DFT results

Rh2Ir in P-3m1, no. 164, 193Ir Mössbauer spectroscopy by DFT-r2SCAN => quadrupole splitting (Ir) 0.65 mm/s, field gradient Vzz (Ir) 4.23 ×10²¹ V/m², field gradient's asymmetry (Ir) 0.00
IrPdAl2 in P4/mmm, no. 123, 193Ir Mössbauer spectroscopy by DFT-r2SCAN => quadrupole splitting (Ir) 1.46 mm/s, field gradient Vzz (Ir) 9.45 ×10²¹ V/m², field gradient's asymmetry (Ir) 0.00
La2Ir2Ge2C in C2/m, no. 12, 193Ir Mössbauer spectroscopy by DFT-r2SCAN => quadrupole splitting (Ir) -0.93 mm/s, field gradient Vzz (Ir) -5.59 ×10²¹ V/m², field gradient's asymmetry (Ir) 0.68
FeIr2Ge4 in C2/m, 193Ir Mössbauer spectrum by DFT-r2SCAN => quadrupole splitting (Ir) 2.31 mm/s, field gradient Vzz (Ir) 14.6 ×10²¹ V/m², field gradient's asymmetry (Ir) 0.38
Sc4Rh2Au in R-3m, no. 166, 197Au Mössbauer spectroscopy by DFT-r2SCAN => quadrupole splitting (Au) -0.15 mm/s, field gradient Vzz (Au) -1.40 ×10²¹ V/m², field gradient's asymmetry (Au) 0.00
Sc4Ir2Cu in R-3m, 193Ir Mössbauer spectrum by DFT-r2SCAN => quadrupole splitting (Ir) 0.42 mm/s, field gradient Vzz (Ir) 2.75 ×10²¹ V/m², field gradient's asymmetry (Ir) 0.00
NbRhIrGa in I-4m2, no. 119, 193Ir Mössbauer spectroscopy by DFT-r2SCAN => quadrupole splitting (Ir) -0.47 mm/s, field gradient Vzz (Ir) -3.06 ×10²¹ V/m², field gradient's asymmetry (Ir) 0.00
La6RuRh2Ir in R3, no. 146, 193Ir Mössbauer spectroscopy by DFT-r2SCAN => quadrupole splitting (Ir) -2.22 mm/s, field gradient Vzz (Ir) -14.4 ×10²¹ V/m², field gradient's asymmetry (Ir) 0.00
Ca2AgAu in P21/m, no. 11, 197Au Mössbauer spectroscopy by DFT-r2SCAN => quadrupole splitting (Au) 1.46 mm/s, field gradient Vzz (Au) 13.4 ×10²¹ V/m², field gradient's asymmetry (Au) 0.44
Sc2HfIr in Cmcm, no. 63, 193Ir Mössbauer spectroscopy by DFT-r2SCAN => quadrupole splitting (Ir) 5.19 mm/s, field gradient Vzz (Ir) 33.4 ×10²¹ V/m², field gradient's asymmetry (Ir) 0.19
Ba2MgAu in Amm2, 197Au Mössbauer spectrum by DFT-r2SCAN => quadrupole splitting (Au) 1.42 mm/s, field gradient Vzz (Au) 12.1 ×10²¹ V/m², field gradient's asymmetry (Au) 0.82
Ra2Au in Pnnm, no. 58, 197Au Mössbauer spectroscopy by DFT-r2SCAN => quadrupole splitting (Au) -0.18 mm/s, field gradient Vzz (Au) -1.70 ×10²¹ V/m², field gradient's asymmetry (Au) 0.26